Simulation summary

Task: estimate the DFT (r2SCAN) result for Ag4CdGe2S7 (space group Cc).
Answer: largest linear electro-optic coefficient 5.08 pm/V, maximum electro-optic figure of merit n³r 92.2 pm/V and highest n³r normalized by the relative permittivity in the field direction 8.70 pm/V

Task: estimate the DFT (r2SCAN) result for MnV4Se8 (space group F-43m) (T/K = 600).
Answer: 50% thermal conductivity accumulation frequency 40 cm-1 and 90% thermal conductivity accumulation frequency 70 cm-1

Task: estimate the HSE06 + SOC result for electrons in LuCuSn (space group P63mc).
Answer: Seebeck coefficient α for a doping density of 1e+18/cm³ at 900 K -26 μV/K, Seebeck coefficient α for a doping density of 1e+19/cm³ at 900 K -26 μV/K, Seebeck coefficient α for a doping density of 1e+20/cm³ at 900 K -26 μV/K and Seebeck coefficient α for a doping density of 1e+21/cm³ at 900 K -25 μV/K

Task: estimate the DFT (r2SCAN) result for AuGeP (space group C2).
Answer: largest linear electro-optic coefficient 2.82 pm/V, maximum electro-optic figure of merit n³r 254 pm/V and highest n³r normalized by the relative permittivity in the field direction 12.9 pm/V